Mg4Sb2O9 (P-3c1) by r²SCAN, averaged at 300 K → mean hole mass 4.01 mₑ
ordered Hg0.5Cd0.5I2 (No. 115) by r²SCAN, averaged at 300 K → mean hole mass 1.32 mₑ
Ba4Bi2O (I4mm) by r²SCAN+rVV10, averaged at 300 K → mean hole mass 0.32 mₑ
rhombohedral GeSe by r²SCAN, averaged at 300 K → mean hole mass 0.14 mₑ
dolomite-type SrSn(BO3)2 (R-3) by a calculation of effective masses (r²SCAN on HSE06's structure, without spin-orbit coupling) → mean hole mass 3.75 mₑ, density-of-states mass of the electrons 0.66 mₑ, electron mass in the lightest direction 0.55 mₑ, electron mass in the heaviest direction 1.07 mₑ, electrons' distance to the next band at their edge 2.79 eV, density-of-states mass of the holes 8.99 mₑ
InS (No. 91) by r²SCAN+rVV10, averaged at 300 K → mean hole mass 0.35 mₑ
stannite Cu2CdSnS4 (I-42m) by r²SCAN, averaged at 300 K → mean hole mass 0.90 mₑ
chalcopyrite AgInS2 by a calculation of effective masses (r²SCAN on HSE06's structure, without spin-orbit coupling) → mean hole mass 0.861 mₑ, density-of-states mass of the electrons 0.143 mₑ, electron mass in the lightest direction 0.143 mₑ, electron mass in the heaviest direction 0.157 mₑ, electrons' distance to the next band at their edge 2.33 eV, density-of-states mass of the holes 0.952 mₑ
anatase-type SnO2 (I41/amd) by r²SCAN, averaged at 300 K → mean hole mass 4.02 mₑ
chalcopyrite ZnSnAs2 by r²SCAN+rVV10, averaged at 300 K → mean hole mass 0.36 mₑ [experiment: hole mass 0.5 m_e (preliminary value)]
Cs2IrTlH6 (Fm-3m) by a calculation of effective masses (r²SCAN on HSE06's structure, without spin-orbit coupling) → mean hole mass 16.11 mₑ, density-of-states mass of the electrons 7.75 mₑ, electron mass in the lightest direction 0.54 mₑ, electron mass in the heaviest direction 0.54 mₑ, electrons' distance to the next band at their edge 0.00 eV, density-of-states mass of the holes 23.39 mₑ
SnBr2 (Pnma) by r²SCAN+rVV10, averaged at 300 K → mean hole mass 1.363 mₑ
wurtzite MgTe by r²SCAN+rVV10, averaged at 300 K → mean hole mass 1.48 mₑ
GaSbO4 (I41md) by r²SCAN, averaged at 300 K → mean hole mass 1.57 mₑ
NaGeAs (No. 186) by r²SCAN+rVV10, averaged at 300 K → mean hole mass 0.38 mₑ
Pb2IBr2Cl (No. 26) by r²SCAN+rVV10, averaged at 300 K → mean hole mass 1.38 mₑ
HgAs2 (No. 164) by r²SCAN+D4, averaged at 300 K → mean hole mass 0.29 mₑ
MgGe2As2S2 (P-3m1) by r²SCAN+rVV10, without spin-orbit coupling, averaged at 300 K → mean hole mass 0.71 mₑ
thortveitite-type In2Ge2O7 (C2/m) by r²SCAN, averaged at 300 K → mean hole mass 3.24 mₑ
AgAsS (No. 62) by r²SCAN+D4, averaged at 300 K → mean hole mass 0.27 mₑ
Hg3Se2Br2 (Pmc21) by a calculation of effective masses (r²SCAN on HSE06+D3's structure, without spin-orbit coupling) → mean hole mass 0.48 mₑ, density-of-states mass of the electrons 0.08 mₑ, electron mass in the lightest direction 0.06 mₑ, electron mass in the heaviest direction 0.15 mₑ, electrons' distance to the next band at their edge 1.37 eV, density-of-states mass of the holes 1.03 mₑ
GaAsO4 (No. 109) by a calculation of effective masses (r²SCAN on HSE06's structure, without spin-orbit coupling) → mean hole mass 1.53 mₑ, density-of-states mass of the electrons 0.27 mₑ, electron mass in the lightest direction 0.26 mₑ, electron mass in the heaviest direction 0.29 mₑ, electrons' distance to the next band at their edge 3.82 eV, density-of-states mass of the holes 1.52 mₑ
In4V2O7 (No. 164) by r²SCAN+rVV10, averaged at 300 K → mean hole mass 0.20 mₑ
InGeSbO6 (No. 149) by a calculation of effective masses (r²SCAN on HSE06's structure, without spin-orbit coupling) → mean hole mass 4.15 mₑ, density-of-states mass of the electrons 0.24 mₑ, electron mass in the lightest direction 0.24 mₑ, electron mass in the heaviest direction 0.26 mₑ, electrons' distance to the next band at their edge 4.56 eV, density-of-states mass of the holes 14.51 mₑ